- ordered W0.75Mo0.25Te2 (P-6m2): r2SCAN+rVV10 bulk modulus 40 GPa
- H4CaMgO4 (C2/m): LDA+U bulk modulus 60 GPa